With r²SCAN+rVV10, we obtain for CuAuGa$_2$Te$_4$ (I$\bar{4}$2m) a copper 3d occupation number per atom of 9.8, an E$_F$-referenced center of mass of the occupied Cu 3d partial DOS of -2.64 eV, a gold 5d occupation number per atom of 9.7, an E$_F$-referenced center of mass of the occupied Au 5d partial DOS of -4.23 eV, a gallium 4s occupation number per atom of 1.2 and an E$_F$-referenced center of mass of the occupied Ga 4s partial DOS of -7.57 eV.